DFT results

Crystal, Space group, Case, Functional, Remark, Result
MgZnO2, "Pmn2_1, No. 31", "+1.6% (001) biaxial strain, out-of-plane dimension fixed", PET-OMat-S (machine-learned potential), -, strain energy per atom 5.438 meV/atom; mean in-plane stress (negative in compression) 4.289 GPa
FeAu7, "I4/mmm, No. 139", under uniaxial strain of -1% in the [110] direction, PBEsol, -, mean atomic volume 16.5 Å3/atom
Li4YTaO6, "C2, No. 5", under uniaxial strain of +0.8% in the [100] direction, PBE0@PBE, -, calculated direct band gap 6.594 eV
InGaSb2, "P3m1, No. 156", -, MACE-MPA-0+D3(BJ) (machine-learned potential), -, lowest q = 0 optical phonon frequency ν_opt (minus sign if imaginary) 38.66 cm-1
W2Cr5N7, "P-6m2, No. 187", -, PET-OMat-S (machine-learned potential), without LO-TO splitting, top zone-centre optical mode 614 cm-1
BaO, "P4/nmm, No. 129", -, LDA, -, mean atomic volume 18.7 Å3/atom
MgPbO2, P4/nmm, -, PBEsol, -, effective mass of electrons 0.38 m0
α-MgSO4, -, (001) plane strained biaxially by -1%, PBEsol, -, effective mass of electrons 0.50 m0
Mn2SeTe, "P-6m2, No. 187", -, revPBE, -, largest single-site spin moment (m_max) 4.063 Bohr magnetons
Pb3SnTe4, "Cmmm, No. 65", -, PBE0, -, calculated energy gap 1.26 eV
Al2SeS, P-6m2, +4.5% biaxial strain in the (0001) plane, PET-MAD-S 1.6+D3(BJ) (machine-learned potential), -, strain energy per atom 36.10 meV/atom; mean in-plane stress (negative in compression) 5.175 GPa
InGaAl2Se6, "Cm, No. 8", "+2.4% (001) biaxial strain, out-of-plane dimension fixed", LDA, -, effective mass of electrons 0.20 m0